AuPd4 in Immm, #71 / r2SCAN / square root of the Fermi-surface average of v_F²: 3.69 10⁵ m/s / unscreened plasma frequency along a: 5.87 eV / intraband plasma frequency for b-axis polarisation: 5.29 eV / ħω_p,c: 5.16 eV
MoN4Ti4 in I4/m, #87 / PBEsol / phonon-limited resistivity along the most conductive direction at 300 K: 20.74 μΩ cm / ρ_max/ρ_min over crystal directions: 2.66 / resistivity due to phonon scattering at 77 K, calculated with Ziman's formula: 1.75 μΩ cm / phonon-limited TCR at 300 K: 0.458 % per K / Drude relaxation time at 300 K: 12.7 fs / DFT-PBEsol intraband plasma frequency: 3.84 eV
chalcopyrite LiInSe2 in I-42d / evGW0 from r²SCAN / evGW0 direct band gap: 3.26 eV; vs experiment: LiInSe2 (orthorhombic, Pna21): band gap 2.86 eV (direct)
Y3ZnN in Pnma / r2SCAN / E_form: -0.98 eV per atom
Fe4Ni3 in I4/mmm / r2SCAN / middle principal plasma frequency normalised by the highest: 1 / solar absorptivity of a planar surface: 35 % / visible light transmittance of a film 10 nm thick: 18 % / −ε′/ε″ (633 nm): 0.10 / 633 nm reflectivity: 59 % / 633 nm reflectivity contrast between light polarizations: 4 points
Ca3Hf4O12Sr in Pm, #6 / HSE06, on the structure from r²SCAN, of the electrons alone, at long wavelengths / Δn (HSE06): 0.013 / index of refraction calculated with HSE06: 1.966
Hg3SeS2 in Cc / r2SCAN / crystallographic density Dx: 7.59 g/cm3 / ΔE vs. competing phases: 25 meV/atom / cohesive energy: 1.86 eV per atom / DOS(EF): 0.01 per eV per atom
CoTi2O5 in Cmcm / Boltzmann equation in r²SCAN+U / wave-like tunneling fraction of the lattice thermal conductivity at 300 K from the Boltzmann transport equation with r2SCAN+U: 7.51 % / mode-averaged phonon linewidth normalized by frequency at 300 K in r2SCAN with a Hubbard U correction: 3.0 %
Ho5Pt2Te2 in Cmcm / HSE06 / E_form: -1.31 eV per atom
Lu2SiI2 in R-3m, start: HSE06 / G₀W₀@HSE06 with spin-orbit coupling / computed band gap: 0.66 eV
MnO4W in P2/c, #13 / Boltzmann equation in r²SCAN (remark: without scattering by spins) / κL,max/κL,min at 300 K (r2SCAN, BTE): 2.15 / lowest directional κL at 300 K (r2SCAN): 3.67 W m⁻¹ K⁻¹ / r2SCAN BTE lattice thermal conductivity at 300 K, averaged over x, y and z: 5.57 W m⁻¹ K⁻¹
AlCNSi in Pmc2_1, #26 / r2SCAN / magnetic moment: 0.00 Bohr magnetons per atom
AgCu2PS4 in I-42m, #121 / r2SCAN / G: 26 GPa / elastic modulus: 69 GPa
WO3 in P21/c, gap: own, wavelength: 589, thickness: 500 / r²SCAN with independent particles and r²SCANh's gap / difference in optical absorption threshold between polarizations: 0.19 eV / absorption coefficient at 589 nm: 0.00 per μm / photovoltaic efficiency limit for an absorber thickness of 500 nm: 1.0 % / ion-clamped dielectric constant within the independent-particle approximation (IPA): 5.21 / V-number: 16.1; vs experiment: WO3 (phase not stated): electronic permittivity 5 (298 K, evaporated film)
Cu3ScS3 in R-3 / r2SCAN / computed band gap: 1.20 eV; vs experiment: Cu3ScS3 (trigonal, P-3): band gap 1.86 eV (thermal gap from conductivity)
(102) F7ScSr2 surface in P2_1/c, #14 / r2SCAN / E_vac − E_VBM: 8.54 eV